| crystal | symmetry | case | theory | remark | result |
|---|---|---|---|---|---|
| gas-phase reaction Ti(C5Me5)(OMe)3 + H2 → TiH(OMe)3 + C5Me5H | - | - | PBE0-D3(BJ) | not checked against measurements | enthalpy of reaction at 298 K 141.3 kJ mol⁻¹; ΔS of reaction at T = 298 K and p = 1 bar 84 J/(mol K) |
| amorphous In-Ga oxide (In:Ga = 2:1) | - | Ga atom (neighbours O at 1.82, 1.86 and 1.88 Å; nearest metal In at 3.25 Å; 2.13 Å from the defect) with the most spin in its sphere at an O vacancy (charge +1; the missing O was bonded to 1 In and 2 Ga; nearest metals Ga at 2.1 Å, Ga at 2.5 Å, In at 2.6 Å, In at 3.3 Å and Ga at 3.3 Å) | LAK on r2SCAN geometries | a learned potential made the glass; it may ionize in a larger cell; this form is never the stable one in HSE06 | local s spin magnetization inside the PAW sphere 0.122 electrons; α minus β p-electron population in the atom's PAW sphere 0.098 electrons; d-projected spin population within the atomic PAW sphere -0.001 electrons |
| BN | F-43m | Mg migration by the interstitial mechanism, path: the lowest for long-range travel, charge +2 | PBEsol | not checked against measurements | barrier height for migration 1.35 eV; pressure derivative of the migration barrier, dE_m/dP 3.4 Å3; ∂E_m/∂ε_biax in the (001) plane, tensile strain positive -127 meV/%; (∂E_m/∂ε)_min over orientations, uniaxial stress along [110], tension positive -196 meV/%; highest change in migration barrier per unit tensile strain over all orientations, uniaxial stress along [110] 68 meV/% |
| oxidative attack of aqueous HO2⁻ on the Si–H bond of SiF3-H | - | 3 further explicit waters, etchant at 1 mol/L, multistep oxidation | PBE0-D3(BJ)/SMD//B3LYP-D4 | this method missed its lab check; no saddle was found, so a constrained structure stands in for it; in ωB97M-V/SMD it lies below a neighboring minimum, so is no barrier from that side | Gibbs energy of activation Δ‡G for TS1 measured from the isolated reactants (formation of the Si-O bond, 25 °C) 17.9 kJ mol⁻¹ |
| wurtzite Al0.67Sc0.33N doped with 8.33% B on the cation sites | - | (0001) film at -1% biaxial strain, one quasi-random Al28Sc16B4N48 cell, uniform polarization reversal through the layered hexagonal structure | PBEsol | the same calculation in r2SCAN+rVV10 missed its lab check; real films switch at far lower fields | intrinsic E_c from the steepest slope of the path (forward) 18.9 MV/cm; intrinsic coercive field for backward switching, from the steepest slope of the energy path 34.1 MV/cm |
| In_5/H:Si(100)-(2×1), each dimer atom singly H-capped | - | lowest form found, unreacted with the surface | PBEsol | the same calculation in r2SCAN+rVV10 missed its lab check; a larger cell may hold a lower, longer shape; rests on an intact structure that is metastable against reacting with the surface; the flat form isn't level | energy gain per atom on clustering of isolated adatoms (positive if clustering is favourable) 0.34 eV; dissociation energy for loss of one atom as an isolated adatom 0.46 eV; E_b/n relative to isolated gas-phase atoms (positive = bound) 1.78 eV; fragmentation energy into adsorbed clusters of 3 and 2 atoms 0.81 eV |
| the gas-phase reaction Mg(nPr)2 → Mg(nPr) + nPr | - | - | ωB97M-V//PBE0-D3(BJ) | not checked against measurements | bond dissociation enthalpy at 298 K 245.0 kJ mol⁻¹; ΔG (298 K, 1 bar) 189 kJ mol⁻¹; ΔG (500 K, 1 bar) 149 kJ mol⁻¹; ΔG (700 K, 1 bar) 108 kJ mol⁻¹ |
| cyclo[C(C)CCHCHCHCH]* → cyclo[C(C)CCCHCHCH]* + H* on Ru(10-15) | - | - | r2SCAN+rVV10//rev-vdW-DF2 | the same calculation in rev-vdW-DF2 missed its lab check | energy barrier for the surface reaction from the adsorbed initial state 1.23 eV |
| amorphous oxide of In and Ga in the atomic ratio 3:1 | - | O atom (bonded to 1 In and 2 Ga; 2.84 Å from the defect) at an O vacancy holding one H (charge -1; as H on metal; the missing O was bonded to 3 In and 1 Ga; nearest metals Ga at 1.3 Å, In at 1.7 Å, In at 2.6 Å, In at 2.6 Å and In at 3.7 Å) | r²SCAN | such values missed their lab check; a learned potential made the glass; metals trap two of the electrons, and in HSE06 such forms are almost never as stable as charge +1 | NQCC C_Q for ¹⁷O 5.70 MHz; asymmetry parameter of the nuclear quadrupole interaction 0.82 |
| reaction Si(CF3)F(g) → SiF(g) + CF3(g) | - | - | B2GP-PLYP-D3(BJ)//ωB97X-D3(BJ) | not checked against measurements | bond dissociation energy at 0 K 2.92 eV |
| gas-phase EI fragmentation SbOF2 + e⁻ → [SbOF]⁺ + F + 2e⁻ | - | - | ωB97M-V//ωB97X-D3(BJ) | not checked against measurements | E_th (thermochemical, 0 K) 13.34 eV |
| surface dissociation step SiH3* + * → SiH2* + H* on Co/Si-terminated CoSi(100) | - | - | r2SCAN+rVV10//rev-vdW-DF2 | the same calculation in rev-vdW-DF2 missed its lab check; the slab's lower magnetic state isn't used | energy barrier for the surface reaction from the adsorbed initial state 0.16 eV |
| gas-phase reaction MoO2H2 → MoO2H + H | - | - | a collision-limit estimate on ωB97M-V//PBE0-D3(BJ) | not checked against measurements | maximum possible log10 k∞ at 200 °C, k∞ in s⁻¹ -15.5; maximum possible log10 k∞ at 300 °C, k∞ in s⁻¹ -9.8; maximum possible log10 k∞ at 400 °C, k∞ in s⁻¹ -5.8 |
| Ca and Zr co-doped wurtzite AlN (12.5% and 12.5% of cation sites, respectively) | - | stress-free, one quasi-random Al36Ca6Zr6N48 cell, single domain | PBEsol | the same calculation in r2SCAN+rVV10 missed its lab check | d33 16.4 pm/V; d31 -6.3 pm/V; d15 -3.6 pm/V; d33,f (clamped film, along c) 9.76 pm/V |
| gas-phase dissociative electron attachment e⁻ + Hf(NMe2)2(OiPr) → Hf(NMe2)(OiPr)⁻ + NMe2 | - | - | ωB97M-V//ωB97X-D3(BJ) | not checked against measurements | E_th (thermochemical, 0 K) 3.61 eV |
| the product complex of the gas-phase protolysis Rh(CH2CHCH2)(CO)2 + CH3OH → Rh(CH3O)(CO)2 + CH3CHCH2 | - | singlet | r2SCAN-D4//ωB97X-D3(BJ) | not checked against measurements | H_rel (298 K, separated reactants as zero) -12.6 kJ mol⁻¹ |
| OH-terminated amorphous InGaZnO4 (6.9 OH nm⁻²) | - | tricarbonyl(trimethylenemethane)ruthenium adsorbed, 1.16 nm² cell | transition-state theory on rev-vdW-DF2//r2SCAN+rVV10 | not checked against measurements; one patch of a glass that a learned potential made; the slab has a lower form | activation energy for molecular desorption from the Arrhenius equation at 250 °C 0.60 eV; log10 of the molecular desorption rate constant in s⁻¹ at 150 °C 9.9; log10 of the molecular desorption rate constant in s⁻¹ at 250 °C 11.3; log10 of the molecular desorption rate constant in s⁻¹ at 350 °C 12.3; log10 of the molecular desorption rate constant in s⁻¹ at 450 °C 12.9 |
| β-silicon nitride | - | point defect Ge_Si, in its lowest form at each charge | r²SCAN | not checked against measurements | transition level (2-/0) above E_v 4.01 eV; pressure coefficient of the (0/-2) transition level relative to the valence band maximum 8 meV/GPa; d[E_C − ε(0/-2)]/dP 6 meV/GPa |
| the reaction AlH(Me-amd)* → Al(Me-amd)* + H* on Co(0001) | - | Me-amd: N,N'-dimethylacetamidinate | rev-vdW-DF2 | - | stretched Al-H bond length in the TS geometry (bond breaking) 2.13 Å; TS imaginary mode frequency with a frozen slab (absolute value) 475 1/cm; net charge on the adsorbate at the saddle point (Bader partitioning) 0.76 e; ZPVE correction to the forward barrier height -0.02 eV |
| bare monoclinic HfO2(-111) | - | one impact of a neutral 15 eV Ar atom, incident along the normal, aimed at a point 0.1 Å from the highest Hf atom, on a line that passes 1.69 Å from O at the top and 0.10 Å from Hf 0.9 Å below the top, slab at 0 K, at the moment of the greatest force on the projectile | PBEsol on r2SCAN geometries | not checked against measurements; one trajectory, not a mean | relative potential energy (reference: substrate at rest, projectile far from the surface) 11.97 eV |
| diamond-cubic germanium | Fd-3m, no. 227 | point defect Ru_Ge, neutral | PBEsol | from a small supercell, whose images affect the defect strongly | distance between Ru and its 4 nearest Ge neighbours 2.37 Å |
| 12.5 cat% Y-doped polar orthorhombic HfO2 (Pca21) with charge-compensating vacancies on 3.12% of the oxygen sites and dopants sequentially filling neighboring cation layers perpendicular to the c axis | - | stress-free, Hf28Y4O62 cell | r2SCAN+rVV10 | not checked against measurements; a more distorted form of the stress-free polar phase is lower | lattice parameter a 5.233 Å; lattice parameter b 5.067 Å; lattice parameter c 5.097 Å |
| a rearranged form of bare β-Ga2O3(010), after adsorbing 0.7 HBr per nm² | - | 1.37 nm² cell | r2SCAN+rVV10 | - | vacuum level offset between the modified and unmodified surfaces (modified minus unmodified), referenced to the bulk-like region of the slab -0.29 eV |
| polar orthorhombic (Pca21) ZrO2 with Sc on 6.25% of the cation sites and compensating vacancies on 1.56% of the O sites | - | (111) film at +3% biaxial strain, one quasi-random Zr30Sc2O63 cell, uniform polarization reversal through the tetragonal structure | r2SCAN+rVV10 | not checked against measurements; the polar phase is strongly distorted; probably an upper bound; the tetragonal structure is distorted | polarisation switching barrier 17.3 meV per formula unit |